Computed values

| compound | case | theory | remark | Ni-N distance (bond that the reaction breaks) [Å] | Ni-N Mayer bond order (bond that the reaction breaks) | Si-Cl distance (bond that the reaction breaks) [Å] | Si-Cl Mayer bond order (bond that the reaction breaks) | Ni-Cl distance (bond that the reaction forms) [Å] | Ni-Cl Mayer bond order (bond that the reaction forms) |
|---|---|---|---|---|---|---|---|---|---|
| product complex of the gas-phase ligand exchange Ni(Me-amd)2 + SiH2Cl2 → Ni(Me-amd)Cl + SiH2ClN(C(CH3)(NCH3))(CH3) | singlet; Me-amd: N,N'-dimethylacetamidinate | ωB97X-D3(BJ) | spin-contaminated | 1.91 | 0.61 | 4.70 | 0.00 | 2.17 | 0.89 |